beta-Mn2V2O7 [C2/m] / PBEsol+U (remark: without LO-TO splitting) / highest Γ-point phonon frequency: 865 1/cm
barium calcium borate fluoride [Cm, monoclinic] / DFT (r2SCAN) (remark: without LO-TO splitting) / highest Γ-point phonon frequency: 1293 1/cm
CuC6N2H4SCl [Ima2, orthorhombic] / r2SCAN+rVV10 (remark: without LO-TO splitting) / highest Γ-point phonon frequency: 3203 1/cm
Ba3In2O5Te [P4/mmm] / DFT (r2SCAN) (remark: has imaginary modes; without LO-TO splitting) / highest Γ-point phonon frequency: 699 1/cm